DFT results

Crystal	Space group	Method	Remark	Magnetization M [μ_B/atom]
Ru4Pt2Ga7	I4/mmm	r²SCAN	-	0.00
CaCu2Se4Sn	I-4	r²SCAN	-	0.00
O4S5ThY2Zn4	P-4m2	r²SCAN	-	0.00
GaNi10V3	C2/m	r²SCAN	the magnetic order is undecided	0.00